DFT results

crystal & system & theory & remark & result \\
\hline
Bi-substituted Si$_3$Ge (P-4m2, 12.5% of the Ge sublattice, dopant concentration 1.5×10²¹ cm⁻³) & ordered alloy, neutral dopants in a periodic supercell, undoped r2SCAN lattice parameters, without SOC & TASK on r²SCAN geometries & not checked against measurements; the sampled k-points may miss some valleys & Fermi energy measured from the bottom of the conduction band in the dopant-free host with as many added electrons and a uniform neutralizing background 0.622 eV \\
a-Si$_3$N$_4$ surface bearing 4.3 NH$_2$ groups and 4.3 NH groups per nm² & reaction [C2H3O2]* + Ru(tmm)(CO)3 → [C2H3O2]Ru(tmm)(CO)2* + CO (Ru(tmm)(CO)3 = tricarbonyl(trimethylenemethane)ruthenium) at a full inhibitor layer of acetic acid (bound by AcOH + NH2* → C2H3O2* + NH3; 4.3 per nm²), simulation cell cross-section 1.16 nm² & rev-vdW-DF2//r²SCAN+rVV10 & not checked against measurements; its edge-sharing tetrahedra may be unusually reactive; one patch of a glass that a learned potential made; the slab has a lower form & final-state energy with products adsorbed, relative to reactants at infinite separation 0.90 eV; overall energy change of reaction from isolated reactants to isolated products 1.01 eV \\
delta-Ni$_2$Al$_3$ & - & r²SCAN + Boltzmann transport & this method missed its lab check & ρ$_{ph}$ along the a axis at 373 K 5.83 uOhm cm; electron-phonon resistivity at 373 K along [001] 8.50 uOhm cm; direction-averaged phonon-limited resistivity at 373 K 6.51 uOhm cm \\
(Hf, C)-codoped AlN in the layered hexagonal structure (buckling fixed at zero, 8.33% cation and 8.33% anion substitution, respectively) & unstressed, disorder represented by a single Al$_{44}$Hf$_4$C$_4$N$_{44}$ quasirandom cell & LDA & not checked against measurements & lattice constant a 3.320 Å; cell length c 4.195 Å \\
B$_2$H$_6$ adsorbed on the hydroxylated α-Al$_2$O$_3$ (0001) surface (15.3 bridging OH nm⁻²) & coverage 0.73 × 10¹⁴ cm⁻², molecular state & RPBE-D3//r²SCAN+rVV10 & not checked against measurements & energy of adsorption, negative when adsorption is favorable -0.44 eV \\
otherwise H-covered Si(110) & loss peak (mostly the Si-H stretch of SiH bonded to three Si) in the infrared difference spectrum (after less before, reacting groups only, field normal to the surface, 20 cm-1 line width) of the step PH3(g) → PH2* + H* (at two bonded surface atoms (bare Si and bare Si)), 1.3 nm² cell & r²SCAN+rVV10 & not checked against measurements; this method's intensities are noisy on Si and Ge, and weak ones by twofold or more; the product may have lower forms & lost infrared intensity, normalised to one cell and quoted for a single line of matching height 13 km/mol \\
monoclinic HfO$_2$ & oxygen divacancy, charge -1, spin 1/2, on the O site with 4 Hf at a mean 2.20 Å and the O site with 4 Hf at a mean 2.20 Å, about Ci symmetry, nucleus: Hf with 7 O at 2.04 to 2.24 Å, 4.05 Å from the atom with the most spin, mean of 2 alike & HSE06 & - & spin density integrated over the atom's Voronoi cell 0.002 electrons; d-projected spin magnetization within the atom's PAW sphere 0.001 electrons \\
isolated system of one neutral phosphorus atom and one neutral mercury atom & spin treatment: unrestricted, state: lowest found & scalar-relativistic r²SCAN & - & number of spin-up minus spin-down electrons with the atoms 0.6 Å apart 1; number of spin-up minus spin-down electrons with the atoms 0.7 Å apart 1; number of spin-up minus spin-down electrons with the atoms 0.8 Å apart 1; number of spin-up minus spin-down electrons with the atoms 0.9 Å apart 1; number of spin-up minus spin-down electrons with the atoms 1 Å apart 1; number of spin-up minus spin-down electrons with the atoms 1.1 Å apart 1 \\